HLE17 gives the (100) V₉Ir surface (C2/m) (film 12.0 angstroms in thickness) a density of states within about 0.2 eV of the Fermi energy of 1.319 states/eV per atom.
N12 predicts that the (010) surface of Mg3Au2Zn4 (C2/m) (8.5 Å film) (remark: doubtful) has a density of states within about 0.2 eV of the Fermi energy of 0.490 states/eV per atom.
DFT-HSE06 gives the (110) Sc₃Au₂Cu surface (P4/mmm) (film 11.7 angstroms in thickness) a density of states within about 0.2 eV of the Fermi energy of 0.548 states/eV per atom.
HISS gives Y₂ScGe₂ (P4/mbm) a density of states within about 0.2 eV of the Fermi energy of 0.550 states/eV per atom.
DFT-HSE06 gives the (100) surface of TiMn2Ga5 (I4/mmm) (9.5 Å film) a density of states within about 0.2 eV of the Fermi energy of 0.290 states/eV per atom, a spin polarization near EF of 1.30 % and a largest atomic spin magnetic moment of 4.031 Bohr magnetons.
rev-vdW-DF2 gives Ti₅WGe₂Si₂ (Cmmm) a density of states within about 0.2 eV of the Fermi energy of 0.773 states/eV per atom.
DFT-PBEsol gives a film with its surfaces parallel to the (010) planes of ScHf₅C₆ (approximately 10 Å thick, {110} in cubic notation, with zirconium replacing the outermost hafnium) a density of states within about 0.2 eV of the Fermi energy of 0.360 states/eV per atom.
r²SCAN+rVV10 predicts that the (10-10) CoNi₂Cu₂ surface (P-3m1) (film 8.6 angstroms in thickness) has a density of states within about 0.2 eV of the Fermi energy of 0.766 states/eV per atom, a spin polarization near EF of -61.23 % and a largest atomic spin magnetic moment of 2.059 Bohr magnetons.
rev-vdW-DF2 predicts that Hf5Te4 (I4/m) has a density of states within about 0.2 eV of the Fermi energy of 0.588 states/eV per atom.
WC predicts that the (110) Y₈FeGa₂ surface (C2/m) (film 9.5 angstroms in thickness) has a density of states within about 0.2 eV of the Fermi energy of 1.255 states/eV per atom.
HISS predicts that ScZrTe (P4/nmm) has a density of states within about 0.2 eV of the Fermi energy of 0.505 states/eV per atom.
r²SCAN+SOC gives the (100) SrCa₂Zn₂ surface (I4/mmm) (film 9.8 angstroms in thickness) a density of states within about 0.2 eV of the Fermi energy of 0.839 states/eV per atom.
DFT-PBEsol predicts that the (110) Au₅Cu₃ surface (P4/mmm) (film 6.0 angstroms in thickness) (remark: doubtful) has a density of states within about 0.2 eV of the Fermi energy of 0.327 states/eV per atom.
DFT (LDA) gives TiTaCo₂ (P4/mmm) a density of states within about 0.2 eV of the Fermi energy of 0.774 states/eV per atom and a ⟨vF⟩ of 3.086 10⁵ m/s.
PBEsol+SOC gives the (001) PuB₁₂ surface (Fm-3m) (film 7.4 angstroms in thickness) a density of states within about 0.2 eV of the Fermi energy of 0.518 states/eV per atom, a largest atomic spin magnetic moment of 3.967 Bohr magnetons and a maximum absolute local orbital moment of 1.412 Bohr magnetons.
DFT-HSE06 gives the (10-11) surface of Ni3Ge2 (R-3m) (8.3 Å film) a density of states within about 0.2 eV of the Fermi energy of 0.380 states/eV per atom.
HSE12s predicts that the (110) Co₂GaGe surface (Fm-3m) (film 6.1 angstroms in thickness) has a density of states within about 0.2 eV of the Fermi energy of 0.267 states/eV per atom, a spin polarization near EF of 0.72 % and a largest atomic spin magnetic moment of 1.912 Bohr magnetons.
DFT-PBEsol predicts that NiCu (R-3m) has a density of states within about 0.2 eV of the Fermi energy of 1.107 states/eV per atom, a ⟨vF⟩ of 2.695 10⁵ m/s, a spin polarization near EF of -59.23 % and a largest atomic spin magnetic moment of 0.415 Bohr magnetons.
DFT-HSE06 gives the (100) Y₂IrNiAl surface (Imm2) (film 6.2 angstroms in thickness) a density of states within about 0.2 eV of the Fermi energy of 0.500 states/eV per atom.
DFT (LDA) predicts that a (10-10) film of PrCd2 (about 9 Å thick, with Pb for the outermost Cd) has a density of states within about 0.2 eV of the Fermi energy of 3.149 states/eV per atom, a spin polarization near EF of 85.37 % and a largest atomic spin magnetic moment of 2.267 Bohr magnetons.
DFT-HSE06 predicts that the (010) Fe₅As surface (Cmmm) (film 5.9 angstroms in thickness) has a density of states within about 0.2 eV of the Fermi energy of 0.359 states/eV per atom, a spin polarization near EF of -4.62 % and a largest atomic spin magnetic moment of 3.218 Bohr magnetons.
DFT-r2SCAN predicts that the (11-20) SrNiAl₂ surface (R-3m) (film 8.3 angstroms in thickness) has a density of states within about 0.2 eV of the Fermi energy of 0.648 states/eV per atom.
HSEsol predicts that a film with its surfaces parallel to the (001) planes of MnSi₂ (ca. 15 Å thick, outermost silicon exchanged for germanium) has a density of states within about 0.2 eV of the Fermi energy of 0.333 states/eV per atom, a spin polarization near EF of -70.03 % and a largest atomic spin magnetic moment of 2.786 Bohr magnetons.
DFT-HSE06 gives FeNi₅ (Cmmm) a density of states within about 0.2 eV of the Fermi energy of 0.266 states/eV per atom, a spin polarization near EF of -27.11 % and a largest atomic spin magnetic moment of 3.448 Bohr magnetons.